| Compound | Symmetry | System | Functional | Remark | Result |
|---|---|---|---|---|---|
| GaS | - | As substituting for S in a sheet, under +1.2% of biaxial strain in its plane, 12.5% As | AM05 | - | total spin magnetic moment of the cell 0.998 μB; largest local magnetic moment (spin contribution) 0.392 μB |
| HfMn3Fe3Ge6 | P2 | - | r²SCAN | doubtful: it includes the strain energy of another functional's geometry | ΔEf -0.20 eV per atom |